DFT results

crystal & symmetry & case & theory & calculated band gap [eV] \\
\hline
ordered In₀.₈Al₀.₂N & Imm2, No. 44 & uniaxial [010] strain of +1.2% & HSE06 & 1.07 \\